Computed values

* Cu₂HfS₃ in No. 11, (100) facet, 18.1 Å thick: r²SCAN ionization potential 5.1 eV
* SrLaAgSe₃ in No. 11, (100) facet, 22.9 Å thick: LDA ionization potential 5.3 eV
* K₂TeBr₄I₂ in No. 12, (001) facet, 12.9 Å thick: HSE ionization potential 6.4 eV
* Cd4ZnS4Se in R3m, (11-20) surface, 4.1 Å film: r²SCAN ionization potential 6.2 eV
* β-BaZrF₆, (110) facet, 15.8 Å thick: HSE03 ionization potential 9.7 eV
* Sr4Sb2O in I4mm, (100) surface, 4.9 Å film: r²SCAN ionization potential 2.5 eV
* CaTiF₆, film, in (001) orientation,, thickness of about 8 Å, with substitution of the outermost F by Br: TASK ionization potential 8.1 eV
* Ni2Se3S, sheet: GGA-PBEsol ionization potential 5.0 eV
* SrHN in No. 63, (110) facet, 12.0 Å thick: HSE ionization potential 3.4 eV
* AlBN₂ in No. 115, (100) facet, 9.8 Å thick: GGA-PBEsol ionization potential 5.6 eV
* AsP₅, two-dimensional crystal: HSE (remark: doubtful) ionization potential 5.6 eV
* Sr₃BeN₂O in No. 123, (110) facet, 10.6 Å thick: r²SCAN ionization potential 2.9 eV
* ordered GaSe₀.₇₅S₀.₂₅ in No. 12, two-dimensional crystal, 3 layers thick: HSE06+D3(BJ) (remark: doubtful) ionization potential 5.9 eV
* K2PtCl6-type Rb₂HfCl₆, (111) facet, 5.8 Å thick: TM ionization potential 7.0 eV
* CaZnP in C2/m, (001) surface, 18.8 Å film: r2SCAN-L ionization potential 3.0 eV
* MgSnSi₂O₆ in No. 15, (001) facet, 5.1 Å thick: GGA-PBEsol ionization potential 6.8 eV
* CuIn2Se3Cl in Cm, (010) surface, 4.1 Å film: LDA ionization potential 5.5 eV
* ordered Zr₀.₅Ti₀.₅S₂ in No. 10, two-dimensional crystal, 2 layers thick: r²SCAN ionization potential 6.4 eV
* Bi₂PoSe₂ in No. 160, two-dimensional crystal, 2 layers thick: HSE06+D3(BJ) (remark: doubtful) ionization potential 6.3 eV
* BaMg₂S₃ in No. 71, (010) facet, 5.2 Å thick: WC ionization potential 5.2 eV
* KHBr₂ in No. 140, (100) facet, 10.9 Å thick: GGA-PBEsol ionization potential 6.9 eV
* Sn2PtS4Se2 in Cm, sheet, 1 layer: rVV10 (remark: doubtful) ionization potential 6.1 eV
* KTlCl4 in I41/a, (001) surface, 11.3 Å film: mBEEF ionization potential 8.3 eV
* Cs2PbBrI3 in Immm, (001) surface, 9.5 Å film: GGA-PBEsol ionization potential 4.9 eV